GGA-PBEsol predicts that ZrLi [P4/nmm] has a density of states N(E) averaged over approximately EF ± 0.2 eV of 0.879 states/eV per atom and an average vF of 2.541 10⁵ m/s.
SCAN predicts that a HfTiN2(100) slab [P4/nmm, No. 129] (4.7 Å film) has a density of states N(E) averaged over approximately EF ± 0.2 eV of 0.460 states/eV per atom.
GGA-PBE predicts that a Ga5As4Sb(100) slab [Imm2, No. 44] (8.2 Å film) has an ionization energy of 4.71 eV.
HSE06 hybrid DFT predicts that a sheet of GeSb2Se2Te2 [R3m] (1 layer) has a calculated minimum direct energy gap of 0.813 eV.
PBE+D3(BJ) predicts that NbSTe [R3m, No. 160] has a ΔEf of -0.80 eV atom⁻¹.
DFT-LDA gives Sc4O3Se3 [R32, No. 155] a calculated bandgap energy of 0.46 eV.
HSE06@PBE predicts that a sheet of SnPtS4 [P2/m] (2 layers) has an ionization energy of 6.70 eV.
PW91 predicts that the (11-20) surface of MgZnTe2 [P3m1] (13.4 Å film) (remark: doubtful: it includes the strain energy of another functional's geometry) has a surface formation energy of 0.28 J/m².
PBE+SOC gives InI [Cmcm, No. 63] a calculated bandgap energy of 1.30 eV.
PBE+D3(BJ) gives Te-site Sb (SbTe) (next to 3 In) in InGa3Te2Se2 [P3m1, No. 156] (1 in 8) (remark: doubtful: the moment doesn't fit the electron count, so bands are partly filled on this k-mesh) a net μ_spin per cell of 0.554 Bohr magnetons and a largest local magnetic moment (spin contribution) of 0.122 Bohr magnetons.
vdW-DF-cx predicts that a two-dimensional crystal of ZrAsBr [P3m1, No. 156] (1 layer) (remark: doubtful) has an E_vac − E_CBM of 4.45 eV.
r2SCAN meta-GGA gives a (100) slab of TaAsP (about 12 Å thick (on the ordered crystal's own axes), with Sb for the outermost As) (remark: doubtful: the average over energy may be far from the value at the Fermi level itself, and can even change the other way) a density of states N(E) averaged over approximately EF ± 0.2 eV of 0.286 states/eV per atom.
GGA-PBEsol predicts that a CoNi2Si6(100) slab [Immm, No. 71] (5.7 Å film) has a surface formation energy of 1.76 J/m².
vdW-DF2 predicts that a sheet of Si3H has a calculated minimum direct energy gap of 2.084 eV.
GGA-PBEsol predicts that the (010) surface of FeB4 [Pnnm] (5.3 Å film) (remark: doubtful) has a surface formation energy of 4.10 J/m².
GGA-PBEsol gives a neutral S-on-Se antisite (site 1 of 3) in a sheet of Sb4SSe5 (20-atom cell) a thickness excluding van der Waals radii of 6.793 angstrom, a mean outward relaxation of the nearest neighbours around the defect of -0.056 angstrom and a greatest distance moved by any host atom of 0.098 angstrom.
GGA-PBEsol predicts that a MgCdZn2O4(010) slab [Amm2, No. 38] (7.9 Å film) has an ionization energy of 5.59 eV.
r2SCAN meta-GGA predicts that YSc3AlN5 [R3m] has a calculated maximum gap around the Fermi energy of 0.480 eV and a calculated energy separation between the highest filled and lowest empty states of 0.480 eV.
GGA-PBE gives Zr-site W (WZr) in ZrFePdSi2 [I-4m2, No. 119] (1 in 5) a unit-cell parameter a of 3.818 angstrom, a unit-cell edge length c of 10.02 angstrom, a mean dopant-site bond length (CN = 16) of 3.029 angstrom and a relative change in volume per atom of -1.599 %.
HSE06 hybrid DFT predicts that a Na2BiSbO4(100) slab [C2, No. 5] (14.7 Å film) has an ionization energy of 6.25 eV.
GGA-PBEsol predicts that a neutral Ga antisite on the As site (GaAs) in Al2GaP2As [Imm2, No. 44] (30-atom cell) (remark: doubtful: the moment doesn't fit the electron count, so bands are partly filled on this k-mesh) has a calculated maximum gap around the Fermi energy of 0.595 eV and a calculated energy separation between the highest filled and lowest empty states of 0.000 eV.
PET-MAD-S 1.6 (machine-learned potential) predicts that a LaZnSbO(100) slab [P4/nmm, No. 129] (8.5 Å film) has a surface formation energy of 0.77 J/m².
HSE06@PBE gives neutral interstitial Nb (Nb_i) in ilmenite-type LiNbO3 [R-3, No. 148] (40-atom cell) a calculated maximum gap around the Fermi energy of 2.703 eV, a calculated energy separation between the highest filled and lowest empty states of 0.689 eV, a net μ_spin per cell of 0.996 Bohr magnetons and a largest local magnetic moment (spin contribution) of 0.216 Bohr magnetons. As measured, undoped LiNbO3 (R3c) has a band gap of 4.0 eV (approximate).
GGA-PBE predicts that a CuPt-ordered InGaSb2(11-20) slab [R3m, No. 160] (6.7 Å film) (remark: doubtful: it includes the strain energy of another functional's geometry) has a surface formation energy of 0.38 J/m².
PBE+D3(BJ) predicts that Zn3Ga2GeO8 [Cm, No. 8] has a me* of 0.18 mₑ.
DFT-LDA predicts that CoNiAl2 [P4/mmm] (remark: doubtful) has an average volume per atom of 11.2 Å³ per atom.
r²SCAN+rVV10 predicts that BiSbSeTe2 [P21/m] has a me* of 0.10 mₑ.
WC gives an In2PAs(100) slab [Pmn2_1, No. 31] (8.6 Å film) an ionization energy of 5.06 eV.
PET-MAD-S 1.6 (machine-learned potential) predicts that Th3Sc [Pm-3m] has a compression modulus of 61 GPa.
GGA-PBE gives Hf-site Zr (ZrHf) in TiHfNbC3 [P3m1, No. 156] (25% Zr) a density of states N(E) averaged over approximately EF ± 0.4 eV of 0.265 states/eV per atom.
MACE-MPA-0 (machine-learned potential) gives a neutral Cu antisite on the In site (CuIn) in Cu2InGaO4 [P-6m2, No. 187] (48-atom cell, from the pure elements) a formation energy E_f of 2.36 eV.
r²SCAN+rVV10 predicts that a two-dimensional crystal of Bi4SSeTe4 [C2/m, No. 12] (2 layers) has an E_vac − E_CBM of 4.55 eV.